DFT results

gaseous ZrF3(NH2), name: amidotrifluorozirconium / binary-encounter-Bethe (BEB) theory on Hartree-Fock orbitals with an ωB97M-V threshold (remark: not checked against measurements; Hartree-Fock's electronic state may differ from DFT's) / maximum of the total ionization cross section σ_ion(E) for electron collisions 8.49 Å² / position of the maximum in the electron ionisation cross-section 107 eV
otherwise clean Si(001)-2×1, with one Sb atom in the nearest like top site that isn't bonded to the site, reaction Cl* + H* → HCl(g) (recombinative desorption) at the two atoms of one dimer (Si-Cl and Si-H), 2.36 nm² cell / RPBE//r2SCAN+rVV10 (remark: not checked against measurements) / reaction energy to the separated products 2.37 eV / ΔEr to the adsorbed product state, prior to desorption 2.43 eV / energy of desorption of the gaseous product -0.06 eV
otherwise adsorbate-free Ge(001)-(2×1), reaction SiH2Cl* → SiH2* + Cl* (decomposition of an adsorbed fragment; the group's Cl moves to a surface Ge atom that is bonded to its site, and its Si atom bonds to a surface Ge atom that is bonded to its site) at neighbouring atoms of two dimers in one row (Ge-SiH2Cl and Ge-Cl), 2.56 nm² slab cell / RPBE//r2SCAN+rVV10 (remark: r2SCAN+rVV10 missed its lab check on barriers) / activation energy 0.71 eV / reverse barrier 0.28 eV
the gas-phase dissociative electron attachment e⁻ + BHMe2 → BMe2⁻ + H / ωB97M-V//ωB97X-D3(BJ) (remark: not checked against measurements) / thermodynamic threshold energy at 0 K 4.40 eV
an In dangling bond (backed by two As and one O) near the interface of HfO2 on In-terminated InAs(001), 0.3 Å into the InAs from interface 1, the upper cation-terminated (001) face of InAs against HfO2, total charge 0, reaction: In• + HF → In-F + H / HSE06 (remark: one path at one site in one model; the start was held apart, and is no minimum; the released atom ends up bonded, not free; the path dips below its start; not checked against measurements) / Ea (forward) 0.49 eV / energy difference between final and initial states, E_f − Ei -0.37 eV
α-gallium mononitride, Ru_Ga center, 1E20 defects/cc, defect charge +1, free-carrier scattering off / PBEsol (partly with r2SCAN force constants) + T-matrix and Boltzmann transport (remark: the same calculation in r2SCAN missed its lab check on dopants that give free carriers; the defect's scattering is probably a little low; from a small supercell, whose images affect the defect strongly) / κ_lat perpendicular to c at 300 K 136 W/m-K / lattice thermal conductivity along the c axis at 300 K 125 W/m-K
O segregated to the coincidence interface between Mo(110) and N-terminated wurtzite AlN(000-1), most stable interstitial site, one solute atom per 0.84 nm², matched at 6:5 surface cells, rotated by 19.5°, AlN strained by 1.4% and -0.6% / r²SCAN (remark: not checked against measurements; an idealized interface, with no sites tried inside the AlN; a lower, rearranged form isn't counted) / segregation energy with respect to the interstitial solute in bulk Mo (negative if bound) -2.23 eV
hydroxylated α-cristobalite SiO2(101) (single silanols, 4.9 OH/nm²), F atom (in C2H5F4W; bonded to W; accepting an H bond from O; one of 3 alike) of the adsorbed product of the step O-WF5* + BEt3 → O-WEtF4* + BEt2F (earlier: WF6 binds at O-H and loses F as HF), surface concentration Γ = 0.61 nm⁻² / PBEsol ΔSCF on r2SCAN+rVV10 geometries (remark: its lab check passed, but had no case like this; the product may have lower forms) / F 1s BE (vs. E_vac of the adsorbate-free surface, one-point calibration to experiment) 691.30 eV
gas-phase dissociative ionization e⁻ + SiCl(NMe2)3 → SiCl(NMe2)2⁺ + NMe2 + 2 e⁻ / B2GP-PLYP-D3(BJ)//ωB97X-D3(BJ) (remark: not checked against measurements) / thermodynamic threshold energy at 0 K 9.90 eV
gas-phase dissociation SeH(OEt) → SeH + OEt / r2SCAN-D4//ωB97X-D3(BJ) (remark: not checked against measurements; a structure keeps a stray imaginary mode) / bond strength (BDE, 0 K) 1.96 eV
aqueous conversion of [Ti(H3SiO4)(OH)2(H2O)3]⁺ (distorted octahedral, singlet, ligand bound by 1 O, protonated at O ×3) to [Ti(H3SiO4)(OH)2(H2O)2]⁺ (trigonal bipyramidal, singlet, ligand bound by 1 O, protonated at O ×3), balanced by liquid water; ligand, in any protonation state: silicate / LC-ωPBE-D3(BJ)/SMD//B3LYP-D4 with no outer waters (remark: not checked against measurements) / standard free energy change ΔG° at 25 °C 16.7 kJ/mol
peroxide defect (q = +2) formed by hole self-trapping in amorphous In-Zn oxide with In:Zn = 1:5, mean over sites at the VBM, electron chemical potential at the CBM, referenced to the defect-free host film / r²SCAN (remark: a learned potential made the glass; not checked against measurements, and a related check on crystals missed) / energy of formation for charge state +2 2.42 eV
gaseous GaBr2(OMe2), name: dibromo(dimethyl ether)gallium / ωB97M-V//ωB97X-D3(BJ) (remark: not checked against measurements) / adiabatic EA (anion relaxes to weakly associated fragments) 2.70 eV
OH-covered m-HfO2(001) with 7.6 nm⁻² bridge-bonded OH, after one-for-one Br-for-OH exchange of 1.9 OH nm⁻², reaction OH(surface) + 1/2 Br2(g) → Br(surface) + 1/2 O2(g) + 1/2 H2(g), lateral cell area of 1.05 nm² / HSE06//r2SCAN+rVV10 (remark: not checked against measurements) / mean energy change of the reaction on going from zero to this coverage 2.04 eV
reaction CHFCl⁺(g) → CHCl⁺(g) + F(g) / ωB97M-V//ωB97X-D3(BJ) (remark: not checked against measurements) / dissociation energy D_0 5.62 eV
amorphous AlN with one added La atom, EF = (E_VBM + E_CBM)/2 / DD-PBE0 on r2SCAN geometries (remark: not checked against measurements; a learned potential made the glass) / stable charge state q 1 e
RuAl(110) (clean surface), surface Ru atom (bonded to 6 Al and 4 Ru, and to S of the adsorbate; 0.2 Å above the adsorbate-free surface's top heavy atom; one of 2 alike) beside reacted SF4 (split into FS (on Ru), F (on Al) and 2 × F (on Al and Ru)), surface concentration Γ = 1.00 nm⁻² / r2SCAN on r2SCAN+rVV10 geometries (remark: other products may be lower) / atoms-in-molecules (AIM) charge on Ru in the ground state -1.12 e / final-state Bader charge of Ru, including the core-hole charge -1.10 e
an isolated pair of neutral Ti and Zr atoms, lowest electronic state found, classical scattering by the repulsive part of the potential, by centre-of-mass energy / scalar-relativistic LDA (remark: not checked against measurements) / momentum-transport cross section for collisions at 100 eV 3.79 Å² / momentum-transport cross section for collisions at 300 eV 2.41 Å² / momentum-transport cross section for collisions at 1000 eV 1.30 Å² / momentum-transport cross section for collisions at 3000 eV 0.644 Å²
amorphous form of Ga2O3, O atom (bonded to 3 Ga; 3.80 Å from the defect) at interstitial H (charge -1; as a hydroxyl; nearest metals Ga at 2.4 Å, Ga at 2.5 Å, Ga at 2.5 Å, Ga at 2.6 Å and Ga at 2.9 Å) / LAK on r2SCAN geometries (remark: such values missed their lab check; a learned potential made the glass; metals trap two of the electrons, and in HSE06 such forms are almost never as stable as charge +1) / ¹⁷O quadrupolar coupling constant C_Q 5.02 MHz
gaseous MoOBr4 / PBE0-D3(BJ) / μ 0.30 D / HOMO energy level -7.97 eV / calculated ε_LUMO − ε_HOMO 2.43 eV / zero-point energy (ZPE) 18.4 kJ/mol / standard absolute molar entropy, 298 K 423 J/(mol K) / harmonic wavenumber of the most intense infrared absorption 306 cm⁻¹
La,Ge-codoped polar orthorhombic (Pca2_1) ZrO2 with La on 12.5% and Ge on 6.25% of the cation sites and compensating vacancies on 3.12% of the O sites, zero pressure, one Zr26La4Ge2O62 SQS / HSE06 (remark: not checked against measurements; the polar phase is strongly distorted; a more distorted form of the stress-free polar phase is lower) / bulk modulus (Voigt–Reuss–Hill average) 162 GPa / Hill-averaged shear modulus 71 GPa
clean (111)B surface of GaAs with 2×2 reconstruction, reaction Ga(CH3)3(g) → Ga(CH3)2* + CH3* (dissociative adsorption) at two atoms of one trimer (bare As and bare As), 1.66 nm² slab cell / transition-state theory on rev-vdW-DF2//r2SCAN+rVV10 (remark: r2SCAN+rVV10 missed its lab check on barriers) / log10(rate/s⁻¹) per free site from the gas at 1 Torr, 400 °C -6.4 / log10(rate/s⁻¹) per free site from the gas at 1 Torr, 550 °C -5.1 / log10(rate/s⁻¹) per free site from the gas at 1 Torr, 700 °C -4.2 / log10 of the rate coefficient in s⁻¹ for crossing the barrier out of the adsorbed state at 400 °C 2.7 / log10 of the rate coefficient in s⁻¹ for crossing the barrier out of the adsorbed state at 550 °C 4.4 / log10 of the rate coefficient in s⁻¹ for crossing the barrier out of the adsorbed state at 700 °C 5.7
gaseous Mo(NtBu), name: (tert-butylimido)molybdenum / ωB97X-D3(BJ) (remark: a ground state's spin is unsure) / Mo–N separation 1.665 Å
the gas-phase dissociation Hdmpd → dmpd + H, parent molecule: 2,4-dimethyl-1,3-pentadiene, dmpd: 2,4-dimethylpentadienyl radical / CCSD(T)//ωB97X-D3(BJ) (remark: not checked against measurements) / bond strength (BDE, 0 K) 3.59 eV